Calculated properties

1T-HfS2 (space group P-3m1), interstitial Li; r2SCAN+rVV10 with HSE06 band edges (remark: a lower state may be missing); most positive stable charge 1 e; lowest stable net charge 0.00 e